Computed values

rhombohedral MoLiAsS [R3m] by derived from AFQMC on cohesion (with the RPA's size correction) => electron correlation contribution to the cohesive energy 3.29 eV per atom
tetragonal InZn2AgS4 [I-42m] by derived from AFQMC on cohesion (with the RPA's size correction) => electron correlation contribution to the cohesive energy 1.34 eV per atom
rhombohedral AgMoAsS [R3m] by derived from AFQMC on cohesion (with the RPA's size correction) => electron correlation contribution to the cohesive energy 3.58 eV per atom
tetragonal In2AgAsS2 [I-4m2] by derived from AFQMC on cohesion (with the RPA's size correction) => electron correlation contribution to the cohesive energy 1.53 eV per atom
monoclinic Au3BO4 [C2] by derived from AFQMC on cohesion (with the RPA's size correction) => electron correlation contribution to the cohesive energy 2.18 eV per atom
trigonal SnBi2O6 [P312] by derived from AFQMC on cohesion (with the RPA's size correction) => electron correlation contribution to the cohesive energy 2.54 eV per atom
tetragonal GaAuCd2S4 [I-42m] by derived from AFQMC on cohesion (with the RPA's size correction) => electron correlation contribution to the cohesive energy 1.38 eV per atom
β-zinc molybdate by derived from AFQMC on cohesion (with the RPA's size correction) => electron correlation contribution to the cohesive energy 2.83 eV per atom
AgCu2AsS4 [I-4] by derived from AFQMC on cohesion (with the RPA's size correction) => electron correlation contribution to the cohesive energy 2.01 eV per atom